{"formula": "tetragonal Li2CaGeO4", "sg": "I-42m, no. 121", "xc": "r²SCAN + spin-orbit coupling", "spin-orbit-induced spin splitting in the valence band [meV]": 0.00, "conduction band spin-splitting energy [meV]": 0.00}
{"formula": "monoclinic RbLiInBr3", "sg": "P2_1/m, no. 11", "xc": "r²SCAN+rVV10", "distance to the convex hull [meV atom⁻¹]": 50, "cohesive energy [eV per atom]": 3.03, "theoretical density [g/cc]": 3.50}
{"formula": "Ba3Ga2As4", "sg": "C2/c", "xc": "r²SCAN+rVV10", "V/N [Å3/atom]": 29.8}
{"formula": "hexagonal Sc4GaC2As", "sg": "P-6m2, no. 187", "xc": "r²SCAN", "volume-specific absorption cross-section σ_abs/V of a small sphere in H₂O (400–700 nm) [μm²/μm³]": 24, "volume-specific absorption cross-section σ_abs/V of a small sphere in H₂O (700–1350 nm) [μm²/μm³]": 5.8}
{"formula": "triclinic C12H14ClN3", "sg": "P-1, no. 2", "xc": "r²SCAN+rVV10", "NN C–H separation [Å]": 1.08, "nearest-neighbour spacing d(N–N) [Å]": 1.29, "NN C–N separation [Å]": 1.33, "nearest-neighbour spacing d(C–C) [Å]": 1.38, "NN C–Cl separation [Å]": 1.74}
{"formula": "monoclinic Ba3CuPaS6", "sg": "Cc, no. 9", "xc": "r²SCAN+rVV10", "formation energy per atom [eV per atom]": -2.00}
{"formula": "BaSb2Se4", "sg": "P21/c", "xc": "r²SCAN+rVV10", "per-atom electron population of the occupied Ba(5p) states": 6.0, "occupied Ba 5p band center relative to the valence band maximum [eV]": -12.79, "per-atom electron population of the occupied Sb(5s) states": 1.9, "occupied Sb 5s band center relative to the valence band maximum [eV]": -8.39, "per-atom electron population of the occupied Sb(5p) states": 2.5, "per-atom electron population of the occupied Se(4p) states": 4.7}
{"formula": "Ta2RhC", "sg": "R-3m", "xc": "r²SCAN", "principal component of the electric field gradient at the carbon site [×10²¹ V/m²]": 0.14, "electric field gradient asymmetry η at the carbon nucleus": 0.00}
{"formula": "orthorhombic Sr3InGaSn2", "sg": "Imm2, no. 44", "xc": "HSE06", "theoretical energy gap [eV]": 0.00}
{"formula": "trigonal Ba3ScTe2O9", "sg": "P-3m1, no. 164", "xc": "r²SCAN", "mean atoms-in-molecules (AIM) charge on Ba [e]": 1.60, "mean atoms-in-molecules (AIM) charge on Sc [e]": 2.08, "mean atoms-in-molecules (AIM) charge on Te [e]": 2.53, "mean atoms-in-molecules (AIM) charge on O [e]": -1.33}
{"formula": "monoclinic SbTeI", "sg": "C2/m, no. 12", "xc": "r²SCAN", "r2SCAN Eg w/o SOC [eV]": 0.94, "lab value": "SbTeI (phase not stated): optical gap 1.28 eV (in the basal plane, light polarised E perpendicular to c)"}
{"formula": "orthorhombic HfRhAl2", "sg": "Cmcm, no. 63", "xc": "r²SCAN", "formation energy per atom [eV per atom]": -0.80}
{"formula": "monoclinic AsOF", "sg": "P2_1/c, no. 14", "xc": "r²SCAN+rVV10", "distance to the convex hull [meV atom⁻¹]": 0.0, "cohesive energy [eV per atom]": 4.02, "theoretical density [g/cc]": 3.85}
{"formula": "orthorhombic Sc2TiNi2", "sg": "Immm, no. 71", "xc": "r²SCAN", "450 nm reflectance [%]": 50, "550 nm reflectance [%]": 52, "633 nm reflectance [%]": 58, "650 nm reflectance [%]": 59}
{"formula": "rhombohedral TaVC2", "sg": "R-3m, no. 166", "xc": "r²SCAN", "max. atomic-sphere spin moment ms [μB]": 0.57}
{"formula": "orthorhombic Rb2ZrO3", "sg": "Cmcm, no. 63", "xc": "r²SCAN shifted to the HSE06 gap", "refractive index in the long-wavelength limit": 1.76, "high-frequency dielectric constant": 3.10, "refractive index at a wavelength of 589 nm": 1.79, "birefringence in the long-wavelength limit": 0.057, "birefringence (λ = 589 nm)": 0.060, "constringence": 41}
{"formula": "rhombohedral Bi2MgInO6", "sg": "R3, no. 146", "xc": "r²SCAN shifted to the HSE06 gap", "refractive index for 589 nm light polarised normal to the c axis": 2.71, "refractive index along the c axis at 589 nm": 2.32}
{"formula": "LaPtSn2", "sg": "Immm", "xc": "r²SCAN", "color coordinate L*": 76, "colour parameter a*": -1, "CIE 1976 b* coordinate": 2, "CIELAB chroma": 2}
{"formula": "tetragonal Ca2Pt3CuSb4", "sg": "P-4m2, no. 115", "xc": "r²SCAN", "D(EF) with spin-orbit interaction [per eV per atom]": 0.30}
{"formula": "trigonal V4Si2CN", "sg": "P-3m1, no. 164", "xc": "r²SCAN", "V 3d PDOS at EF (states/eV/V atom)": 1.14, "Si 3p PDOS at EF (states/eV/Si atom)": 0.19, "C 2p PDOS at EF (states/eV/C atom)": 0.047, "N 2p PDOS at EF (states/eV/N atom)": 0.097}
{"formula": "Er5Si3", "sg": "P63/mcm", "xc": "r²SCAN", "plasma frequency ωp [eV]": 1.86, "square root of the mean-square Fermi velocity [×10⁵ m/s]": 2.56, "figure of merit ρ0λ [×10⁻¹⁶ Ω m²]": 40.5, "lowest Drude plasma frequency [eV]": 1.82, "maximum Drude plasma frequency [eV]": 1.94, "ρ × λ (best axis) [×10⁻¹⁶ Ω m²]": 33.7}
{"formula": "monoclinic Lu4CoCl5", "sg": "C2/m, no. 12", "xc": "r²SCAN+rVV10", "magnetic moment per atom [μ_B/atom]": 0.00}
{"formula": "tetragonal Gd5In3", "sg": "I4/mcm, no. 140", "case": "recoil-free γ-ray resonance absorption by gadolinium-155", "xc": "r²SCAN", "average Mössbauer isomer shift (IS) referenced to a source in a matrix of SmPd3 [mm/s]": 0.33}
{"formula": "trigonal NaMgCrF6", "sg": "P-31c, no. 163", "xc": "r²SCAN+U", "principal component of the electric field gradient at the sodium site [×10²¹ V/m²]": -0.113, "electric field gradient asymmetry η at the sodium nucleus": 0.00, "absolute value of the nuclear quadrupole coupling constant of sodium [MHz]": 0.283, "highest ν_NQR(Na) [MHz]": 0.141, "principal component of the electric field gradient at the magnesium site [×10²¹ V/m²]": 0.71, "electric field gradient asymmetry η at the magnesium nucleus": 0.00}
{"formula": "monoclinic Na2CaUO4", "sg": "P2/m, no. 10", "xc": "r²SCAN+U", "m*h,b [m0]": 2.9, "mh* along c [m0]": 26}
{"formula": "orthorhombic Ca3Y3Si4", "sg": "Amm2, no. 38", "xc": "r²SCAN", "Ca 3d PDOS at EF (states/eV/Ca atom)": 0.30, "Y 4d PDOS at EF (states/eV/Y atom)": 0.65, "Si 3p PDOS at EF (states/eV/Si atom)": 0.26}
{"formula": "triclinic Tl3PuSb2S6", "sg": "P-1, no. 2", "xc": "r²SCAN+rVV10", "electron density-of-states effective mass [m0]": 0.43, "NC (300 K) [per cm³]": 7.1e+18, "separation between the lowest conduction band and the next one of the same spin [eV]": 0.14, "mdh* [m0]": 17, "hole effective density of states (Nv) at 300 K [per cm³]": 1.8e+21, "E(VB) − E(VB−1) in the spin channel of the valence-band maximum [eV]": 0.16}
{"formula": "trigonal CsCdUBr6", "sg": "P312, no. 149", "xc": "r²SCAN+U", "NN Cd–Br separation [Å]": 2.80, "NN U–Br separation [Å]": 2.93, "NN Cs–Br separation [Å]": 3.65}
{"formula": "orthorhombic K2AgI3", "sg": "Pnma, no. 62", "xc": "r²SCAN+rVV10", "electron density-of-states effective mass [m0]": 0.33, "NC (300 K) [per cm³]": 4.7e+18, "energy offset of the second conduction band from the first [eV]": 0.27, "hole effective mass [m0]": 5.3, "mdh* [m0]": 6.4, "hole effective density of states (Nv) at 300 K [per cm³]": 4.1e+20}
{"formula": "hexagonal CaZnSn", "sg": "P6_3mc, no. 186", "xc": "r²SCAN", "450 nm reflectance [%]": 64, "550 nm reflectance [%]": 69, "633 nm reflectance [%]": 57, "650 nm reflectance [%]": 56}
{"formula": "hexagonal Hf2Ta3Ir", "sg": "P6_3/mmc, no. 194", "xc": "r²SCAN", "average Bader volume of Hf [Å3]": 15.6, "average Bader volume of Ta [Å3]": 19.1, "average Bader volume of Ir [Å3]": 25.3}
{"formula": "tetragonal Pd2AuZn9", "sg": "P4/mmm, no. 123", "xc": "r²SCAN", "theoretical band gap with SOC [eV]": 0.00}